{"formula": "Rb₂PbCl₆", "sg": "Fm-3m", "case": "Hᵢ⁰ defect, periodic cell with 36 atoms", "xc": "r²SCAN", "total spin moment per cell [Bohr magnetons]": 1, "maximum local spin moment [Bohr magnetons]": 0.316}
{"formula": "BiSb3Se3Te3", "sg": "Cm", "case": "neutral Sb-on-Se antisite (next to 3 Sb), 30-atom cell", "xc": "PBEsol+D3(BJ)", "remark": "doubtful", "total spin moment per cell [Bohr magnetons]": 0.001, "maximum local spin moment [Bohr magnetons]": 0.000}
{"formula": "InAlAsSb", "sg": "Pmm2", "case": "neutral Al vacancy, 32-atom cell", "xc": "GGA-PBE", "remark": "doubtful", "total spin moment per cell [Bohr magnetons]": 0.185, "maximum local spin moment [Bohr magnetons]": 0.020}
{"formula": "L12 NiPt₃", "sg": "Pm-3m", "case": "Mn_Ni defect, 1 in every 8 substituted", "xc": "r²SCAN", "remark": "doubtful", "total spin moment per cell [Bohr magnetons]": 15.03}
{"formula": "CdSnO₃", "sg": "R32", "case": "V_Sn⁰ defect, periodic cell with 30 atoms", "xc": "PBE0", "total spin moment per cell [Bohr magnetons]": 4, "maximum local spin moment [Bohr magnetons]": 0.549}
{"formula": "rock-salt CaSe", "sg": "Fm-3m", "case": "Bi substituting for Ca, 1 in 16", "xc": "LDA (VWN)", "remark": "doubtful: the moment doesn't fit the electron count, so bands are partly filled on this k-mesh", "total spin moment per cell [Bohr magnetons]": 0.659, "maximum local spin moment [Bohr magnetons]": 0.167}
{"formula": "molybdenite (MoS₂)", "sg": "P6₃/mmc", "case": "Sc_Mo defect, doped at 1 in 8, biaxially strained by +0.75% in the (0001) plane", "xc": "r2SCAN+rVV10", "remark": "doubtful: the moment doesn't fit the electron count, so bands are partly filled on this k-mesh", "total spin moment per cell [Bohr magnetons]": 2.062, "maximum local spin moment [Bohr magnetons]": 0.345}
{"formula": "4H-Ge", "sg": "P63/mmc", "case": "In substituting for Ge (site 1 of 2), 12.5% In", "xc": "RPBE", "remark": "doubtful", "total spin moment per cell [Bohr magnetons]": 0.211, "maximum local spin moment [Bohr magnetons]": 0.073}